First-principles data

| Compound | Symmetry | Functional | Energy of formation [eV per atom] |
|---|---|---|---|
| CuF6Ni | R-3 | r2SCAN+U | -1.7 |